Relaxed structures from a DFT study of SiH2Cl adsorbed on Si-terminated TaSi2(10-12) precovered with 3.9 N(CH3)2 per nm²

They can include metastable forms and reference structures, such as a clean host or a free molecule. Learned potentials proposed many of the starting structures, and made any amorphous part.

A slab (C12ClH38N6Si61Ta27), relaxed in rev-vdW-DF2 with the first 45 atoms held:
145
Lattice="14.3049 0 0 -4.6427 10.6756 0 0 0 25" pbc="T T F"
Si 10.787 1.638 6
Si 6.519 2.264 6.038
Si -0.298 5.197 6
Si 9.74 5.822 6.038
Si 2.923 8.755 6
Si -1.344 9.381 6.038
Si 13.721 0.529 6.488
Si 2.636 4.087 6.488
Si 5.857 7.646 6.488
Ta 8.317 0.564 6.88
Si 4.068 1.101 6.86
Ta 11.538 4.123 6.88
Si 7.289 4.66 6.86
Ta 0.454 7.681 6.88
Si 10.509 8.218 6.86
Ta 0.257 3.004 7.31
Ta 3.478 6.563 7.31
Ta 6.698 10.121 7.31
Ta 1.67 0.107 7.74
Ta 4.891 3.665 7.74
Ta 8.112 7.224 7.74
Si 9.069 3.049 7.759
Si -2.015 6.607 7.759
Si 1.205 10.166 7.759
Si 12.182 1.921 8.132
Si 1.098 5.48 8.132
Si 4.319 9.038 8.132
Si 6.761 2.045 8.581
Si 2.493 2.671 8.62
Si 9.981 5.604 8.581
Si 5.714 6.229 8.62
Si -1.103 9.162 8.581
Si 8.935 9.788 8.62
Si 9.695 0.936 9.069
Si -1.389 4.494 9.069
Si 1.831 8.053 9.069
Si 0.042 1.508 9.442
Si 3.263 5.067 9.442
Si 6.483 8.625 9.442
Ta 4.291 0.971 9.461
Ta 7.512 4.53 9.461
Ta 10.733 8.088 9.461
Ta 10.536 3.411 9.891
Ta -0.548 6.97 9.891
Ta 2.672 10.528 9.891
Ta 11.946 0.527 10.296
Si 5.052 3.442 10.314
Ta 0.864 4.082 10.303
Si 8.249 7.01 10.294
Ta 4.08 7.636 10.285
Si -2.822 10.582 10.31
Si 8.172 2.307 10.714
Si 11.396 5.879 10.699
Si 0.303 9.445 10.702
Si 2.69 2.476 11.221
Si 12.779 3.078 11.171
Si 5.909 6.016 11.212
Si 1.697 6.631 11.168
Si 4.916 10.192 11.169
Si 9.115 9.616 11.306
Si 5.667 1.36 11.655
Si 8.888 4.941 11.691
Si -2.175 8.471 11.75
Ta 0.297 1.42 11.987
Ta 3.513 4.952 11.992
Ta 6.719 8.531 12.031
Si 10.392 1.9 12.208
Si -0.744 5.451 12.154
Si 2.589 8.948 12.205
Ta 9.722 7.364 12.346
Ta 3.323 0.257 12.351
Ta 6.471 3.782 12.488
Ta 11.157 4.41 12.831
Si 12.212 0.351 12.907
Ta 7.919 0.877 12.875
Si 1.059 3.909 12.93
Si 4.382 7.371 12.905
Ta 0.094 7.91 12.869
Si 4.12 2.67 13.198
Si 7.301 6.254 13.181
Si -3.693 9.875 13.322
Si 0.962 10.29 13.447
Si 8.82 3.305 13.468
Si -2.342 6.795 13.57
Si 12.981 2.653 13.819
Si 1.89 6.19 13.766
Si 5.016 9.817 13.799
H 7.841 1.164 14.736
Si 6.615 2.344 14.751
N 9.834 4 14.812
N -1.083 7.343 14.817
H 9.065 5.975 14.967
H -0.766 5.268 15.062
H -1.378 9.408 15.134
N -3.79 9.892 15.074
H 1.865 1.06 15.211
H 10.509 2.035 15.22
H 6.964 8.273 15.191
H 9.21 8.255 15.221
H 2.845 3.914 15.411
N 2.377 5.973 15.443
H 12.293 0.36 15.499
N 13.34 2.19 15.509
N 5.305 9.53 15.504
C 9.4 5.157 15.614
C -0.803 6.174 15.675
C -1.093 8.521 15.697
C 10.285 2.965 15.757
H 2.122 8.043 15.769
C 1.51 0.25 15.866
H 7.309 3.064 15.874
H 0.407 3.75 15.874
H 4.206 4.967 15.882
C 9.891 8.84 15.857
C 3.106 4.83 15.961
C 6.31 8.612 16.006
Cl 5.283 1.271 16.132
H -0.077 8.678 16.095
H 8.351 0.056 16.195
C 12.68 1.107 16.208
H 10.258 5.518 16.208
H 0.158 6.295 16.192
C 2.647 7.179 16.207
H 3.73 7.412 16.204
H 11.189 3.321 16.27
H 8.579 4.874 16.297
H 10.622 8.137 16.302
C -0.294 3.103 16.419
H -1.613 6.062 16.421
H -2.263 10.543 16.427
H 9.496 2.758 16.502
H 5.852 7.715 16.471
H 0.823 0.672 16.608
H -1.773 8.366 16.552
C 4.541 10.134 16.584
H 9.304 9.267 16.687
H 11.832 1.446 16.836
H 6.933 9.103 16.777
H 13.377 0.605 16.899
H -0.997 3.747 16.989
H 2.859 4.672 17.028
H 9.826 0.111 17.207
H 0.291 2.535 17.164
H 4.121 9.357 17.249
H 2.327 7.062 17.261

A slab (C12ClH38N6Si61Ta27), relaxed in rev-vdW-DF2 with the first 45 atoms held:
145
Lattice="14.3049 0 0 -4.6427 10.6756 0 0 0 25" pbc="T T F"
Si 10.787 1.638 6
Si 6.519 2.264 6.038
Si -0.298 5.197 6
Si 9.74 5.822 6.038
Si 2.923 8.755 6
Si -1.344 9.381 6.038
Si 13.721 0.529 6.488
Si 2.636 4.087 6.488
Si 5.857 7.646 6.488
Ta 8.317 0.564 6.88
Si 4.068 1.101 6.86
Ta 11.538 4.123 6.88
Si 7.289 4.66 6.86
Ta 0.454 7.681 6.88
Si 10.509 8.218 6.86
Ta 0.257 3.004 7.31
Ta 3.478 6.563 7.31
Ta 6.698 10.121 7.31
Ta 1.67 0.107 7.74
Ta 4.891 3.665 7.74
Ta 8.112 7.224 7.74
Si 9.069 3.049 7.759
Si -2.015 6.607 7.759
Si 1.205 10.166 7.759
Si 12.182 1.921 8.132
Si 1.098 5.48 8.132
Si 4.319 9.038 8.132
Si 6.761 2.045 8.581
Si 2.493 2.671 8.62
Si 9.981 5.604 8.581
Si 5.714 6.229 8.62
Si -1.103 9.162 8.581
Si 8.935 9.788 8.62
Si 9.695 0.936 9.069
Si -1.389 4.494 9.069
Si 1.831 8.053 9.069
Si 0.042 1.508 9.442
Si 3.263 5.067 9.442
Si 6.483 8.625 9.442
Ta 4.291 0.971 9.461
Ta 7.512 4.53 9.461
Ta 10.733 8.088 9.461
Ta 10.536 3.411 9.891
Ta -0.548 6.97 9.891
Ta 2.672 10.528 9.891
Ta 11.946 0.524 10.282
Si 5.061 3.466 10.329
Ta 0.857 4.073 10.271
Si 8.268 7.013 10.305
Ta 4.096 7.639 10.286
Si -2.827 10.553 10.281
Si 8.166 2.308 10.733
Si 11.397 5.863 10.71
Si 0.327 9.426 10.691
Si 1.681 6.614 11.11
Si 2.664 2.468 11.228
Si 12.783 3.075 11.171
Si 9.122 9.581 11.231
Si 4.895 10.204 11.191
Si 5.911 6.026 11.278
Si -2.203 8.463 11.713
Si 5.695 1.355 11.758
Si 8.881 4.898 11.758
Ta 0.291 1.395 12.004
Ta 3.484 4.965 11.967
Ta 6.712 8.555 11.992
Si 10.353 1.906 12.19
Si -0.719 5.463 12.184
Si 2.515 9.015 12.175
Ta 3.296 0.221 12.309
Ta 9.768 7.362 12.365
Ta 6.466 3.812 12.488
Ta 0.038 7.974 12.843
Si 12.21 0.406 12.866
Ta 7.96 0.811 12.911
Si 1.1 3.901 12.881
Ta 11.164 4.369 12.865
Si 4.356 7.529 12.907
Si 7.431 6.397 13.212
Si -3.745 9.793 13.17
Si 3.946 2.733 13.304
Si 1.976 6.434 13.489
Si 0.9 10.319 13.523
Si 8.764 3.233 13.597
Si -2.296 6.741 13.573
Si 13.069 2.747 13.829
Si 5.408 10.086 13.886
H 5.784 3.893 14.337
N -1.169 7.532 14.824
N 6.674 0.199 14.866
N 9.943 3.934 14.861
Si 6.529 5.168 14.944
H 7.793 8.797 14.917
N 3.451 2.593 14.998
H 2.795 8.879 15.05
H 3.665 0.505 15.112
H -2.234 9.353 15.076
H 10.542 1.912 15.208
H -0.216 5.665 15.17
H 9.364 5.972 15.159
H 13.841 0.301 15.293
H 5.886 2.129 15.286
H 3.098 4.646 15.318
H 2.029 1.09 15.488
N -0.886 2.358 15.517
N 6.047 9.826 15.515
C 3.104 1.32 15.596
H 1.709 3.59 15.669
C 2.814 3.673 15.726
C 9.793 5.131 15.717
C -0.508 6.565 15.723
C -1.698 8.61 15.676
C 2.368 9.674 15.675
C 6.351 1.288 15.805
C 10.261 2.81 15.773
C 7.172 8.952 15.812
C 13.732 1.062 16.077
H 7.27 4.516 16.055
H 10.795 5.433 16.07
Cl 5.003 6.14 16.052
H -1.443 4.265 16.185
H 0.399 7.021 16.154
H 6.836 7.966 16.175
H -0.864 9.106 16.202
H 1.462 9.286 16.176
H 7.278 1.638 16.289
H 9.379 2.587 16.401
H 11.084 3.09 16.436
H -2.398 8.2 16.429
H 9.298 0.379 16.5
H -1.191 6.29 16.549
H 3.089 9.945 16.452
H 5.663 0.933 16.593
C -0.935 3.368 16.554
H 9.167 4.912 16.598
H 7.804 9.399 16.599
H 0.365 1.089 16.666
H 3.352 1.318 16.676
C 5.446 10.333 16.732
H 12.928 0.744 16.769
H 3.109 3.643 16.793
H 0.076 3.66 16.905
H 10.85 0.176 17.348
H 12.822 2.997 17.443
H 5.023 9.522 17.358

A slab (C12ClH38N6Si61Ta27), relaxed in rev-vdW-DF2 with the first 45 atoms held:
145
Lattice="14.3049 0 0 -4.6427 10.6756 0 0 0 25" pbc="T T F"
Si 10.787 1.638 6
Si 6.519 2.264 6.038
Si -0.298 5.197 6
Si 9.74 5.822 6.038
Si 2.923 8.755 6
Si -1.344 9.381 6.038
Si 13.721 0.529 6.488
Si 2.636 4.087 6.488
Si 5.857 7.646 6.488
Ta 8.317 0.564 6.88
Si 4.068 1.101 6.86
Ta 11.538 4.123 6.88
Si 7.289 4.66 6.86
Ta 0.454 7.681 6.88
Si 10.509 8.218 6.86
Ta 0.257 3.004 7.31
Ta 3.478 6.563 7.31
Ta 6.698 10.121 7.31
Ta 1.67 0.107 7.74
Ta 4.891 3.665 7.74
Ta 8.112 7.224 7.74
Si 9.069 3.049 7.759
Si -2.015 6.607 7.759
Si 1.205 10.166 7.759
Si 12.182 1.921 8.132
Si 1.098 5.48 8.132
Si 4.319 9.038 8.132
Si 6.761 2.045 8.581
Si 2.493 2.671 8.62
Si 9.981 5.604 8.581
Si 5.714 6.229 8.62
Si -1.103 9.162 8.581
Si 8.935 9.788 8.62
Si 9.695 0.936 9.069
Si -1.389 4.494 9.069
Si 1.831 8.053 9.069
Si 0.042 1.508 9.442
Si 3.263 5.067 9.442
Si 6.483 8.625 9.442
Ta 4.291 0.971 9.461
Ta 7.512 4.53 9.461
Ta 10.733 8.088 9.461
Ta 10.536 3.411 9.891
Ta -0.548 6.97 9.891
Ta 2.672 10.528 9.891
Ta 11.945 0.524 10.28
Si 5.067 3.468 10.334
Ta 0.86 4.076 10.276
Si 8.265 7.009 10.303
Ta 4.094 7.637 10.286
Si -2.828 10.554 10.278
Si 8.165 2.306 10.741
Si 11.394 5.864 10.702
Si 0.324 9.425 10.695
Si 1.681 6.623 11.124
Si 2.663 2.469 11.232
Si 12.786 3.067 11.162
Si 9.122 9.58 11.223
Si 4.895 10.207 11.194
Si 5.913 6.026 11.283
Si -2.21 8.467 11.716
Si 5.695 1.359 11.77
Si 8.878 4.89 11.772
Ta 0.299 1.387 11.986
Ta 3.484 4.971 11.969
Ta 6.711 8.559 11.987
Si 10.345 1.909 12.183
Si -0.726 5.468 12.167
Si 2.512 9.015 12.175
Ta 3.292 0.215 12.308
Ta 9.763 7.361 12.355
Ta 6.47 3.816 12.509
Ta 11.168 4.369 12.849
Si 12.218 0.436 12.862
Ta 7.963 0.806 12.923
Si 1.089 3.921 12.896
Si 4.353 7.533 12.902
Ta 0.031 7.971 12.853
Si 7.442 6.411 13.208
Si -3.775 9.793 13.178
Si 3.983 2.724 13.272
Si 1.961 6.411 13.515
Si 0.901 10.315 13.524
Si 8.783 3.212 13.639
Si -2.316 6.743 13.55
Si -1.122 2.812 13.795
Si 5.42 10.076 13.89
H 5.783 3.96 14.381
H 3.273 0.419 14.806
N -1.216 7.504 14.828
N 6.658 0.198 14.876
N 3.454 2.508 14.933
N 10.014 3.934 14.854
Si 6.513 5.255 14.964
H 7.79 8.786 14.979
H -0.33 5.609 15.082
H 2.805 8.892 15.09
H -2.322 9.29 15.13
H 10.694 1.936 15.175
H 9.355 5.944 15.163
H 13.161 0.309 15.259
H 5.906 2.144 15.254
N -0.596 2.318 15.427
H 3.37 4.549 15.42
H 1.851 1.238 15.508
C 2.956 1.258 15.455
N 6.029 9.818 15.53
C 10.509 2.859 15.741
C 9.822 5.119 15.715
C -0.609 6.473 15.691
C -1.742 8.561 15.706
C 2.331 9.674 15.697
C 6.322 1.295 15.801
C 3.427 3.571 15.912
H 0.477 4.064 15.911
C 7.169 8.975 15.866
C 13.403 1.047 16.033
Cl 5.008 6.343 16.002
H 7.227 4.633 16.111
H 10.813 5.457 16.063
H 1.408 9.264 16.147
H 11.449 3.182 16.214
H 0.296 6.873 16.18
H -0.907 9.075 16.212
H 7.237 1.623 16.324
H 6.849 8.005 16.277
C -0.117 3.279 16.398
H 9.256 0.382 16.461
H 3.37 1.045 16.462
H 9.765 2.655 16.533
H -1.326 6.151 16.47
H -2.409 8.125 16.474
H 3.004 9.954 16.512
H -0.032 0.666 16.606
H 5.591 0.959 16.559
H 2.548 3.477 16.567
H 4.326 3.56 16.564
H 9.21 4.867 16.599
H 7.791 9.465 16.636
H 12.547 1.104 16.737
C 5.382 10.322 16.725
H -0.929 3.766 16.981
H 0.537 2.77 17.129
H 4.923 9.512 17.325
H 10.765 0.15 17.377

A slab (C12ClH38N6Si61Ta27), relaxed in rev-vdW-DF2 with the first 45 atoms held:
145
Lattice="14.3049 0 0 -4.6427 10.6756 0 0 0 25" pbc="T T F"
Si 10.787 1.638 6
Si 6.519 2.264 6.038
Si -0.298 5.197 6
Si 9.74 5.822 6.038
Si 2.923 8.755 6
Si -1.344 9.381 6.038
Si 13.721 0.529 6.488
Si 2.636 4.087 6.488
Si 5.857 7.646 6.488
Ta 8.317 0.564 6.88
Si 4.068 1.101 6.86
Ta 11.538 4.123 6.88
Si 7.289 4.66 6.86
Ta 0.454 7.681 6.88
Si 10.509 8.218 6.86
Ta 0.257 3.004 7.31
Ta 3.478 6.563 7.31
Ta 6.698 10.121 7.31
Ta 1.67 0.107 7.74
Ta 4.891 3.665 7.74
Ta 8.112 7.224 7.74
Si 9.069 3.049 7.759
Si -2.015 6.607 7.759
Si 1.205 10.166 7.759
Si 12.182 1.921 8.132
Si 1.098 5.48 8.132
Si 4.319 9.038 8.132
Si 6.761 2.045 8.581
Si 2.493 2.671 8.62
Si 9.981 5.604 8.581
Si 5.714 6.229 8.62
Si -1.103 9.162 8.581
Si 8.935 9.788 8.62
Si 9.695 0.936 9.069
Si -1.389 4.494 9.069
Si 1.831 8.053 9.069
Si 0.042 1.508 9.442
Si 3.263 5.067 9.442
Si 6.483 8.625 9.442
Ta 4.291 0.971 9.461
Ta 7.512 4.53 9.461
Ta 10.733 8.088 9.461
Ta 10.536 3.411 9.891
Ta -0.548 6.97 9.891
Ta 2.672 10.528 9.891
Ta 11.951 0.526 10.291
Si 5.063 3.442 10.325
Ta 0.86 4.08 10.297
Si 8.252 7 10.298
Ta 4.083 7.638 10.288
Si -2.824 10.575 10.307
Si 8.167 2.306 10.714
Si 11.396 5.875 10.697
Si 0.311 9.439 10.701
Si 2.683 2.462 11.178
Si 12.78 3.075 11.169
Si 5.891 5.996 11.215
Si 1.692 6.631 11.166
Si 4.924 10.195 11.166
Si 9.112 9.613 11.315
Si 5.636 1.37 11.704
Si 8.887 4.912 11.724
Si -2.18 8.464 11.758
Ta 0.3 1.416 11.977
Ta 3.495 4.951 12.001
Ta 6.716 8.538 12.028
Si -0.745 5.451 12.149
Si 10.382 1.888 12.193
Si 2.568 8.963 12.188
Ta 3.312 0.247 12.349
Ta 9.725 7.357 12.346
Ta 6.501 3.786 12.515
Ta 11.163 4.405 12.827
Si 12.211 0.367 12.912
Ta 7.887 0.875 12.851
Si 1.058 3.932 12.921
Si 4.361 7.405 12.907
Ta 0.093 7.909 12.871
Si 7.31 6.286 13.143
Si 3.982 2.671 13.174
Si -3.684 9.877 13.319
Si 8.853 3.22 13.525
Si 0.987 10.28 13.478
Si -2.34 6.779 13.569
Si 13.044 2.681 13.815
Si 1.938 6.253 13.776
Si 4.993 9.826 13.821
H 6.272 3.692 14.413
Si 6.543 2.071 14.747
N 9.875 4.015 14.809
N -1.079 7.316 14.818
H 9.005 5.952 14.936
H -0.742 5.24 15.043
H 5.108 1.787 15.147
H -1.404 9.366 15.141
N -3.787 9.886 15.071
H 1.784 1.094 15.234
H 10.636 2.094 15.247
H 6.86 8.137 15.246
H 9.167 8.285 15.202
H 3.002 4.026 15.421
H 12.278 0.45 15.539
N -0.862 2.212 15.497
N 2.408 6.05 15.458
N 5.326 9.551 15.515
C 9.413 5.175 15.593
C -0.789 6.14 15.664
C -1.12 8.482 15.709
C 10.43 3.04 15.764
H 0.559 3.739 15.816
H 2.042 8.104 15.784
C 9.871 8.838 15.842
C 1.521 0.234 15.868
H 4.294 5.157 15.904
C 3.205 4.952 15.977
H 8.536 0.298 16.105
H 10.277 5.602 16.13
H -0.114 8.644 16.13
C 6.274 8.597 16.053
C 12.742 1.174 16.227
H 11.364 3.445 16.177
H 0.172 6.265 16.181
C 2.589 7.263 16.241
H 8.643 4.871 16.322
H 3.657 7.549 16.285
H 10.581 8.104 16.268
C -0.134 3.102 16.384
H -1.596 6.014 16.41
H -2.197 10.553 16.353
H -1.818 8.316 16.547
H 9.713 2.847 16.576
H 5.765 7.786 16.612
C 4.608 10.272 16.553
H 0.869 0.576 16.68
H 9.304 9.268 16.684
Cl 7.153 2.592 16.753
H 6.968 9.093 16.758
H 13.431 0.628 16.89
H 11.947 1.571 16.888
H -0.802 3.758 16.983
H 2.963 4.776 17.042
H 0.465 2.519 17.106
H 9.95 0.171 17.192
H 4.052 9.579 17.212
H 2.231 7.124 17.279

A slab (C12ClH38N6Si61Ta27), relaxed in rev-vdW-DF2 with the first 45 atoms held:
145
Lattice="14.3049 0 0 -4.6427 10.6756 0 0 0 25" pbc="T T F"
Si 10.787 1.638 6
Si 6.519 2.264 6.038
Si -0.298 5.197 6
Si 9.74 5.822 6.038
Si 2.923 8.755 6
Si -1.344 9.381 6.038
Si 13.721 0.529 6.488
Si 2.636 4.087 6.488
Si 5.857 7.646 6.488
Ta 8.317 0.564 6.88
Si 4.068 1.101 6.86
Ta 11.538 4.123 6.88
Si 7.289 4.66 6.86
Ta 0.454 7.681 6.88
Si 10.509 8.218 6.86
Ta 0.257 3.004 7.31
Ta 3.478 6.563 7.31
Ta 6.698 10.121 7.31
Ta 1.67 0.107 7.74
Ta 4.891 3.665 7.74
Ta 8.112 7.224 7.74
Si 9.069 3.049 7.759
Si -2.015 6.607 7.759
Si 1.205 10.166 7.759
Si 12.182 1.921 8.132
Si 1.098 5.48 8.132
Si 4.319 9.038 8.132
Si 6.761 2.045 8.581
Si 2.493 2.671 8.62
Si 9.981 5.604 8.581
Si 5.714 6.229 8.62
Si -1.103 9.162 8.581
Si 8.935 9.788 8.62
Si 9.695 0.936 9.069
Si -1.389 4.494 9.069
Si 1.831 8.053 9.069
Si 0.042 1.508 9.442
Si 3.263 5.067 9.442
Si 6.483 8.625 9.442
Ta 4.291 0.971 9.461
Ta 7.512 4.53 9.461
Ta 10.733 8.088 9.461
Ta 10.536 3.411 9.891
Ta -0.548 6.97 9.891
Ta 2.672 10.528 9.891
Ta 11.947 0.526 10.284
Si 5.037 3.436 10.283
Ta 0.86 4.073 10.298
Si 8.269 7.03 10.291
Ta 4.083 7.629 10.276
Si -2.817 10.586 10.307
Si 8.184 2.31 10.701
Si 11.406 5.871 10.703
Si 0.317 9.421 10.712
Si 4.904 10.171 11.13
Si 2.694 2.481 11.233
Si 12.767 3.074 11.179
Si 1.693 6.62 11.182
Si 5.894 6.047 11.257
Si 9.125 9.622 11.31
Si 5.668 1.362 11.716
Si 8.919 4.904 11.705
Si -2.15 8.474 11.735
Ta 0.299 1.429 11.986
Ta 3.524 4.961 11.997
Ta 6.74 8.543 11.998
Si 10.346 1.917 12.199
Si -0.746 5.448 12.168
Si 2.492 9.036 12.187
Ta 3.322 0.261 12.35
Ta 6.498 3.808 12.327
Ta 9.744 7.367 12.332
Ta 11.147 4.389 12.846
Si 12.19 0.353 12.881
Ta 7.913 0.868 12.867
Si 1.057 3.894 12.917
Si 4.277 7.429 12.888
Ta 0.103 7.905 12.877
Si 4.114 2.688 13.18
Si 7.307 6.303 13.225
Si -3.671 9.88 13.303
Si -2.331 6.806 13.542
Si 5.089 9.864 13.524
Si 8.707 3.285 13.553
Si 0.905 10.319 13.577
Si 12.877 2.568 13.837
Si 1.877 6.122 13.828
N 6.683 0.426 14.823
N 9.846 4.025 14.803
N -1.119 7.37 14.832
H 5.794 2.353 15.042
H -0.763 5.295 15.042
H 9.23 6.053 14.95
N -3.859 9.895 15.048
H 9.035 8.346 15.11
H 2.003 0.925 15.245
H 2.476 3.608 15.242
H 2.898 9.191 15.191
H -1.459 9.42 15.185
H 10.356 2.015 15.251
Si 6.397 6.529 15.407
H 4.976 6.977 15.384
H 12.307 0.185 15.492
N 13.159 2.115 15.543
N 2.286 5.697 15.492
C 9.578 5.238 15.596
C 6.216 1.55 15.657
C -0.861 6.184 15.672
C -1.206 8.519 15.74
C 2.631 10.102 15.74
C 10.183 2.965 15.773
C 9.744 8.858 15.78
C 1.425 0.232 15.877
H 0.099 3.756 15.958
C 2.732 4.397 15.964
H 3.822 4.364 16.137
H 10.521 5.569 16.064
C 12.544 0.984 16.211
H 7.071 1.965 16.215
H 7.178 7.536 16.202
H 1.895 7.635 16.184
H 10.421 8.091 16.204
H -0.221 8.665 16.216
H 3.543 10.518 16.201
H 11.085 3.254 16.327
H 0.054 6.319 16.256
H 0.69 0.818 16.436
H 5.447 1.21 16.378
H 8.841 5.035 16.388
H -1.705 6.031 16.372
H 9.351 2.828 16.489
C -0.575 3.066 16.479
C 2.37 6.709 16.528
H -1.943 8.335 16.542
H 1.91 9.851 16.54
H 9.167 9.281 16.618
H -2.527 10.459 16.614
H 11.61 1.243 16.747
Cl 6.328 4.865 16.731
H 3.416 6.938 16.808
H 2.233 4.155 16.922
H 13.224 0.573 16.977
H -1.336 3.663 17.027
H 0.021 2.537 17.246
H 1.853 6.373 17.45

A slab (C12H36N6Si60Ta27), relaxed in rev-vdW-DF2 with the first 45 atoms held:
141
Lattice="14.3049 0 0 -4.6427 10.6756 0 0 0 25" pbc="T T F"
Si 10.787 1.638 6
Si 6.519 2.264 6.038
Si -0.298 5.197 6
Si 9.74 5.822 6.038
Si 2.923 8.755 6
Si -1.344 9.381 6.038
Si 13.721 0.529 6.488
Si 2.636 4.087 6.488
Si 5.857 7.646 6.488
Ta 8.317 0.564 6.88
Si 4.068 1.101 6.86
Ta 11.538 4.123 6.88
Si 7.289 4.66 6.86
Ta 0.454 7.681 6.88
Si 10.509 8.218 6.86
Ta 0.257 3.004 7.31
Ta 3.478 6.563 7.31
Ta 6.698 10.121 7.31
Ta 1.67 0.107 7.74
Ta 4.891 3.665 7.74
Ta 8.112 7.224 7.74
Si 9.069 3.049 7.759
Si -2.015 6.607 7.759
Si 1.205 10.166 7.759
Si 12.182 1.921 8.132
Si 1.098 5.48 8.132
Si 4.319 9.038 8.132
Si 6.761 2.045 8.581
Si 2.493 2.671 8.62
Si 9.981 5.604 8.581
Si 5.714 6.229 8.62
Si -1.103 9.162 8.581
Si 8.935 9.788 8.62
Si 9.695 0.936 9.069
Si -1.389 4.494 9.069
Si 1.831 8.053 9.069
Si 0.042 1.508 9.442
Si 3.263 5.067 9.442
Si 6.483 8.625 9.442
Ta 4.291 0.971 9.461
Ta 7.512 4.53 9.461
Ta 10.733 8.088 9.461
Ta 10.536 3.411 9.891
Ta -0.548 6.97 9.891
Ta 2.672 10.528 9.891
Ta 11.95 0.527 10.29
Si 5.038 3.434 10.302
Ta 0.866 4.07 10.306
Si 8.258 7.002 10.294
Ta 4.079 7.637 10.285
Si -2.81 10.59 10.312
Si 8.179 2.321 10.694
Si 11.401 5.869 10.705
Si 0.31 9.437 10.7
Si 12.771 3.081 11.182
Si 5.902 6.028 11.215
Si 1.695 6.632 11.167
Si 4.921 10.192 11.162
Si 2.704 2.48 11.274
Si 9.112 9.623 11.321
Si 5.659 1.362 11.714
Si 8.887 4.917 11.724
Si -2.166 8.469 11.737
Ta 0.301 1.429 11.985
Ta 3.524 4.958 11.999
Ta 6.726 8.539 12.027
Si 10.357 1.912 12.212
Si -0.743 5.459 12.167
Si 2.515 8.989 12.199
Ta 9.728 7.366 12.336
Ta 3.337 0.242 12.355
Ta 6.502 3.812 12.38
Ta 7.921 0.848 12.777
Ta 11.148 4.404 12.849
Si 12.188 0.354 12.906
Si 1.073 3.926 12.934
Si 4.344 7.429 12.895
Ta 0.098 7.94 12.86
Si 4.174 2.653 13.225
Si 7.307 6.256 13.167
Si -3.683 9.878 13.311
Si 8.728 3.228 13.55
Si -2.342 6.799 13.566
Si 1.021 10.396 13.602
Si 12.948 2.62 13.824
Si 1.938 6.256 13.763
Si 4.986 9.817 13.797
N 9.819 4.01 14.807
N -1.085 7.364 14.813
H 9.048 5.987 14.947
H -0.721 5.292 15.043
H -1.432 9.414 15.136
N -3.838 9.901 15.06
H 1.851 1.046 15.225
H 10.497 2.054 15.25
H 9.088 8.322 15.18
H 6.754 8.114 15.321
H 2.887 4 15.415
H 12.207 0.387 15.544
N 13.308 2.186 15.523
N 2.374 6.044 15.452
N 5.249 9.568 15.511
C 9.367 5.167 15.599
C -0.797 6.191 15.664
C -1.152 8.528 15.703
C 10.257 2.988 15.772
H 2.052 8.102 15.778
C 9.81 8.851 15.82
C 1.462 0.243 15.87
H 0.392 3.736 15.856
H 8.43 0.324 15.999
C 3.091 4.908 16
H 4.19 5.068 15.998
C 6.172 8.622 16.103
H -0.155 8.699 16.142
C 12.635 1.123 16.241
H 10.211 5.526 16.215
H 0.147 6.329 16.206
H 10.515 8.099 16.224
H 11.146 3.354 16.305
H 8.528 4.888 16.264
C 2.547 7.241 16.255
C -0.314 3.105 16.415
H -1.621 6.05 16.389
H 3.619 7.492 16.364
H 9.453 2.782 16.504
H -1.863 8.352 16.529
C 4.481 10.307 16.499
H -2.337 10.516 16.457
H 0.765 0.682 16.591
H 5.643 7.848 16.693
H 9.26 9.277 16.676
H 6.874 9.133 16.791
H 13.333 0.6 16.916
H 11.816 1.49 16.891
H -1.008 3.766 16.976
H 2.775 4.726 17.045
H 3.886 9.624 17.136
H 9.789 0.211 17.168
H 0.268 2.545 17.169
H 2.128 7.105 17.273
